Computed values

Formula & System & Functional & Remark & Result \\
\hline
CH$_{3}$C(CH$_{2}$)(CH$_{3}$)N/Al$_{3}$Ta(110) (Al-terminated) & - & optB88-vdW//rev-vdW-DF2 & the same calculation in rev-vdW-DF2 missed its lab check & formation energy E$_{f}$ with respect to gaseous CH$_{4}$, NH$_{3}$ and H$_{2}$ 2.20 eV \\
atomic N adsorbed on Co/Si-terminated CoSi(100) precovered with 9.4 SiCl per nm² & cell cross-section 1.17 nm^2 & rev-vdW-DF2 & this method missed its lab check on clean surfaces & formation energy (reference species: NH$_{3}$(g), H$_{2}$(g)) 1.46 eV; change in E$_{ads}$ with respect to the pristine surface (positive = less strongly bound) 0.67 eV \\
Si monovacancy near the interface between HfO$_{2}$ and Si(001) & 8.5 Å into the Si from interface 1, the upper (001) face of Si against HfO2, at a site bonded to 4 Si, Fermi level at the VBM of Si, against Si & HISS & one site in one model; the defect moves or rebonds away from this site; not converged with the cell's size; not checked against measurements & defect formation energy in charge state -1 5.61 eV \\
CH2N adsorbed on Si-terminated Mo5Si3(110) & - & optB88-vdW//rev-vdW-DF2 & the same calculation in rev-vdW-DF2 missed its lab check & formation energy E$_{f}$ with respect to gaseous CH$_{4}$, NH$_{3}$ and H$_{2}$ 0.56 eV \\
surface-bound Mo(C$_{6}$H$_{6}$)(NH$_{3}$) on (001)-oriented, Mo/N-terminated beta-phase Mo$_{2}$N & - & optB88-vdW//rev-vdW-DF2 & the same calculation in rev-vdW-DF2 missed its lab check; close to its periodic image, so may depend on the cell's size; some starts fell apart, so it may be short-lived & E$_{form}$ using solid Mo and CH$_{4}$, NH$_{3}$ and H$_{2}$ gases as references 4.77 eV \\
O_i in a-In-Ga-Zn-O (In:Ga:Zn = 2:1:1) & at a site where it rests at charge 0 as a peroxide ion, with O bonded to In at 2.19 Å, In at 2.19 Å, and O bonded to Zn at 1.94 Å, Zn at 2.04 Å, Fermi level at the conduction band minimum, against ½O2 & r²SCAN & a learned potential made the glass; not checked against measurements, and a related check on crystals missed; a single hole may be bound too weakly; one site in one model & formation energy in charge state -1 -0.05 eV \\
IrCl₂* on Si-terminated IrSi(011) (setting with b < a < c) & - & RPBE//rev-vdW-DF2 & the same calculation in rev-vdW-DF2 missed its lab check & E$_{f}$ [reference phases: Ir(s), HCl(g), H$_{2}$(g)] -0.45 eV \\
cyclo[C(CH$_{2}$CH$_{3}$)CH$_{2}$CH$_{2}$CH$_{2}$CH$_{2}$] adsorbed on δ-phase Ni$_{2}$Si(100) with Ni termination (axes b < a < c) & - & r2SCAN+rVV10//rev-vdW-DF2 & the same calculation in rev-vdW-DF2 missed its lab check & formation energy (reference species: CH$_{4}$(g), H$_{2}$(g)) 4.82 eV \\
F_O defect in amorphous Ga$_{2}$O$_{3}$ & relative to half a molecule each of F$_{2}$ and O$_{2}$, electron chemical potential at the CBM, O site originally bonded to Ga at 1.86, 1.86 and 1.89 Å & HSE06 (relaxed in HSE06) & a learned potential made the glass; not checked against measurements; one site in one model; may include the glass's own relaxation & formation energy in charge state +1 0.78 eV; formation energy in charge state -1 0.63 eV \\
AlH(CH3CH(CH3)O) adsorbed on Al-terminated γ-TiAl(110) & - & r2SCAN+rVV10//rev-vdW-DF2 & the same calculation in rev-vdW-DF2 missed its lab check; the slab's lower magnetic state isn't used & E$_{form}$ using solid Al and CH$_{4}$, H$_{2}$O and H$_{2}$ gases as references 0.06 eV \\
C_Si defect near the polar-face SiO$_{2}$/4H-SiC interface & 1.4 Å into the 4H-SiC from interface 2, the C face, (000-1), of 4H-SiC against SiO2, at a site bonded to 4 C, Fermi level at the VBM of 4H-SiC, against graphite and Si & HSE06 & one site in one model; includes a wider rearrangement of the stack; not checked against measurements & defect formation energy in charge state +2 2.34 eV; defect formation energy in charge state -2 10.37 eV \\
V_N near the Si$_{4}$O$_{5}$N$_{2}$/Si(001) interface & 3.4 Å into the a-Si$_{4}$O$_{5}$N$_{2}$ layer from interface 1, bonded to 3 Si, E$_{F}$ at E$_{V}$(Si), reference: N$_{2}$ molecules & r²SCAN & one site in one model; not checked against measurements & defect formation energy in charge state 0 3.53 eV; defect formation energy in charge state -1 4.28 eV \\
one added water molecule (whole or as two hydroxyls) in amorphous In-Ga-Zn oxide (In:Ga:Zn = 1:3:2) & at a site beside a void where it rests at charge 0 as two hydroxyls, with O bonded to Zn at 1.94 Å, In at 2.14 Å, Zn at 2.39 Å, and O bonded to Zn at 2.04 Å, In at 2.18 Å, In at 2.42 Å, Fermi level at the conduction band minimum, against water vapour & HISS & a learned potential made the glass; not checked against measurements, and a related check on crystals missed; without dispersion; one site in one model & formation energy in charge state 0 -1.03 eV \\
BOC(CH$_{3}$)(CHC(CH$_{3}$)(O)) on Mo(321) & - & rev-vdW-DF2 & this method missed its lab check; some starts fell apart, so it may be short-lived & formation energy referenced to gas-phase BH$_{3}$, H$_{2}$O, CH$_{4}$ and H$_{2}$ 0.72 eV \\
SiHOC(CH$_{3}$)(CHC(CH$_{3}$)(O)) on Ru(10-15) & - & optB88-vdW//rev-vdW-DF2 & the same calculation in rev-vdW-DF2 missed its lab check; a bond is so stretched that an adsorbate may be little more than its pieces; some starts fell apart, so it may be short-lived & formation energy referenced to gas-phase CH$_{4}$, H$_{2}$O, SiH$_{4}$ and H$_{2}$ 0.99 eV \\
vacant O site near the interface of amorphous Al$_{2}$O$_{3}$ on bixbyite-phase In$_{2}$O$_{3}$(001) & 1.9 Å into the amorphous Al2O3 from interface 1, at a site bonded to 3 Al, Fermi level at the VBM of bixbyite In2O3, against O2 molecules & HISS & one site in one model; not checked against measurements & defect formation energy in charge state 0 6.40 eV \\
incoming H atom adsorbed on Ir(111) with 7.8 Si per nm² already on the surface & cell cross-section 1.03 nm^2 & RPBE//rev-vdW-DF2 & the same calculation in rev-vdW-DF2 missed its lab check on clean surfaces & ΔE$_{f}$ (vs. H$_{2}$(g)) -0.38 eV; change in E$_{ads}$ with respect to the pristine surface (positive = less strongly bound) -0.01 eV \\
interstitial Cl in amorphous In-Ga-Zn oxide (In:Ga:Zn = 10:1:1) & at a site where it rests at charge -1 as a chloride ion, with Cl bonded to In at 2.48 Å, In at 2.51 Å, Fermi level at the conduction band minimum, against ½Cl2 & HSE06 (relaxed in HSE06) & a learned potential made the glass; not checked against measurements; one site in one model; includes a lasting rearrangement of the glass & formation energy in charge state -1 -0.92 eV \\
Se vacancy near the interface of h-BN on monolayer WSe2 & 1.6 Å into the monolayer WSe2 from interface 2, at a site bonded to 3 W, Fermi level at the VBM of monolayer WSe2, against trigonal Se & HSE06+D3(BJ) & one site in one model; not converged with the cell's size; not checked against measurements & defect formation energy in charge state 0 3.61 eV; defect formation energy in charge state -1 4.87 eV \\
cyclo[CH(SiI$_{2}$)CHCHCHCH] in the adsorbed state on the (210) facet of TiSi terminated by silicon (Miller indices for b < c < a) & - & RPBE//rev-vdW-DF2 & the same calculation in rev-vdW-DF2 missed its lab check; some starts fell apart, so it may be short-lived & formation energy referenced to gas-phase HI, SiH$_{4}$, CH$_{4}$ and H$_{2}$ 4.98 eV \\
atomic O adsorbed on Rh(111) precovered with 5.1 O per nm² & 1.57 nm² cell & RPBE//rev-vdW-DF2 & the same calculation in rev-vdW-DF2 missed its lab check on clean surfaces & formation energy (reference species: H$_{2}$O(g), H$_{2}$(g)) 1.17 eV \\
interstitial H near the interface of amorphous SiO2 on amorphous InGaZnO4 (model 2) & 0.4 Å into the amorphous SiO2 from interface 2, bonded to 1 O at charge +1, bonded to 1 Zn at charge -1, Fermi level at the VBM of amorphous InGaZnO4, against H2 molecules & r²SCAN & one site in one model; the H stays a proton, with its electrons on the stack's own atoms; not checked against measurements & defect formation energy in charge state 0 1.15 eV \\
hydrogen interstitial near the heterointerface of an amorphous ZrO$_{2}$ film on amorphous SiO$_{2}$ & z = 1.3 Å into a-SiO$_{2}$ (z = 0 at interface 1), nearest bonded atoms 1 O at q = +1 and 1 Si at q = -1, ε$_{F}$ = ε$_{VBM}$ of a-ZrO$_{2}$, μ set by molecular H$_{2}$ & HSE06 & one site in one model; its depth differs with its charge; not checked against measurements & defect formation energy in charge state -1 4.12 eV \\
CH$_{3}$C(N)NH/CoAl(110) with mixed Al/Co termination & - & rev-vdW-DF2 & this method missed its lab check & formation energy E$_{f}$ with respect to gaseous CH$_{4}$, NH$_{3}$ and H$_{2}$ 1.28 eV \\